Simulation summary

1. RbTlFe2Cl8 (space group No. 12): r2SCAN+U+rVV10 computed direct gap Eg^dir 2.61 eV, computed SOC-corrected band gap 2.55 eV